Calculated properties

- RbSrPS<sub>4</sub> in P2<sub>1</sub>/m: r2SCAN+rVV10 shifted to the HSE06 gap refractive index at 589 nm (at 45° from c) 2.07, refractive index at 589 nm (along b) 2.10, refractive index at 589 nm (at 26° from a) 2.12
- NbMn in Pm-3m: r2SCAN (remark: metallic, and in good metals electrons carry most of the heat) bulk over shear modulus 2.19, longitudinal sound speed 6.58 km/s, transverse sound speed 3.51 km/s, mean sound speed 3.92 km/s, Debye temperature 482 K, minimum lattice thermal conductivity 1.3 W/(m K)
- YIrBN in P4/nmm: r2SCAN mean interband ε2 from 800 to 2500 nm 20
- Hf<sub>3</sub>In<sub>3</sub>Al<sub>2</sub> in P-62m: r2SCAN permittivity at 633 nm (ε1) 6.2, permittivity at 633 nm (ε2) 22
- YbPt<sub>4</sub>Hg in F-43m: r2SCAN magnetisation 0.042 T, spin polarisation at Fermi level -63 %
- Na<sub>2</sub>Ba<sub>4</sub>W<sub>2</sub>O<sub>11</sub> in Amm2: r2SCAN + SOC valence spin splitting 2 meV, valence spin splitting coefficient α 0.08 eV Å, conduction spin splitting 6 meV, conduction spin splitting coefficient α 0.10 eV Å
- ZrIr<sub>4</sub>Si<sub>2</sub> in Pnma: r2SCAN states at Fermi level with spin-orbit coupling 0.47 per eV per atom, cohesive energy with spin-orbit coupling 6.62 eV/atom
- CoNi2Pt in I-4m2: r2SCAN interband ε2 (3 eV) 13, interband ε2 (5 eV) 5.6